Zn2LiKCl6 in C2/c
functional: r2SCAN+rVV10
electric field gradient Vzz at K: -1.61 ×10²¹ V/m²
quadrupole asymmetry parameter for potassium: 0.35
magnitude of e²qQ/h at the K site: 2.35 MHz
highest nuclear quadrupole resonance frequency of potassium: 1.20 MHz
electric field gradient Vzz at Li: -0.073 ×10²¹ V/m²
quadrupole asymmetry parameter for lithium: 0.37

AlLa2Si3 in Imm2
functional: r2SCAN meta-GGA
electric field gradient Vzz at Al: 0.67 ×10²¹ V/m²
quadrupole asymmetry parameter for aluminum: 0.50
magnitude of e²qQ/h at the Al site: 2.37 MHz
highest nuclear quadrupole resonance frequency of aluminum: 0.680 MHz